{"formula": "KNa₂SbCl₆", "sg": "P4/m, #83", "xc": "PBE+D3(BJ)", "formation energy [eV per atom]": -1.4}
{"formula": "In₂CS", "sg": "P3m1, #156", "xc": "PBE+D3(BJ)", "formation energy [eV per atom]": 0.2}
{"formula": "Sn₂Al₅", "sg": "I4/mmm, #139", "xc": "PBEsol", "formation energy [eV per atom]": 0.1}
{"formula": "In₃PAs₂", "sg": "Imm2, #44", "xc": "PBE", "formation energy [eV per atom]": -0.2}
{"formula": "TiMoS4", "sg": "P-6m2", "xc": "r2SCAN+D3(BJ)", "formation energy [eV per atom]": -1.2}
{"formula": "LiNiGa₂", "sg": "Fm3̄m, #225", "xc": "r2SCAN", "formation energy [eV per atom]": -0.4}
{"formula": "ordered Sc₀.₈Al₀.₂N", "sg": "R3̄m, #166", "xc": "WC", "remark": "doubtful: it includes the strain energy of another functional's geometry", "formation energy [eV per atom]": -2.2}
{"formula": "WC-type niobium mononitride", "sg": "P6̄m2, #187", "xc": "PBE", "formation energy [eV per atom]": -1.2, "lab value": "NbN (hexagonal): formation enthalpy = -55.9 kcal/mol, or -1.21 eV/atom (298 K)"}
{"formula": "BNbC2", "sg": "R3m", "xc": "r2SCAN", "remark": "doubtful: it includes the strain energy of another functional's geometry", "formation energy [eV per atom]": 0.5}
{"formula": "HfTiC", "sg": "R3m, #160", "xc": "PET-MAD-S 1.6 (machine-learned potential)", "formation energy [eV per atom]": -0.7}
{"formula": "ordered W₀.₅Mo₀.₅S₂", "sg": "P6̄m2, #187", "xc": "r2SCAN+D3(BJ)", "formation energy [eV per atom]": -1.0}
{"formula": "HfSSe", "sg": "P2₁/m, #11", "xc": "PBE+D3(BJ)", "formation energy [eV per atom]": -1.5}